Computed values

With DFT (r2SCAN), we obtain for the (111) facet of AuCu4Dy [No. 216] (outermost layer Dy, subsurface Cu) a work function of 3.06 eV.

With DFT (r2SCAN), we obtain for the (100) surface of CaPb$_3$ [Pm$\bar{3}$m] (outermost layer 2 Pb, subsurface CaPb) a work function of 4.00 eV.

With DFT (r2SCAN), we obtain for the (11$\bar{2}$1) surface of HfNiAl [P$\bar{6}$2m] (outermost layer 2 Ni, subsurface 2 Hf) a work function of 4.17 eV.

Calculations on the (001) surface of Ca3Pd7Si4 [C2/m] (ending in half a plane of Si over Pd) with DFT (r2SCAN) yield a work function of 3.54 eV.